First-principles data

1. CuAu I, (001) in-plane biaxial strain of +1%: PBEsol (remark: without LO-TO splitting) highest Γ-point phonon frequency 202 cm^-1
2. GeBi2Te4, isolated sheet: PET-OMat-S (machine-learned potential) (remark: without LO-TO splitting) highest Γ-point phonon frequency 148 cm^-1
3. Cu2ClI in R-3m: GFN1-xTB (tight binding) (remark: without LO-TO splitting) highest Γ-point phonon frequency 192 cm^-1
4. Mg2Hg4S3Te3 in P3m1: PET-MAD-S 1.6 (machine-learned potential) (remark: without LO-TO splitting) highest Γ-point phonon frequency 347 cm^-1